Calculated properties

| formula | space group | system | functional | result |
|---|---|---|---|---|
| WCuAl | P3112 | - | PET-MAD-S 1.6 (machine-learned potential) | E_f 0.20 eV per atom |
| Lu2ZrO5 | Cmcm | - | r2SCAN+D3(BJ) | theoretical minimum direct band gap 4.723 eV |
| Cu2Al | I41/amd | (001) surface plane, 22.2 Å film | HISS | work function Φ 4.38 eV |
| Ga9NAs8 | P31m | neutral gallium vacancy (site 4 of 4), 36-atom cell | DFT (r2SCAN) | theoretical E_gap (HOMO-LUMO) 0.000 eV |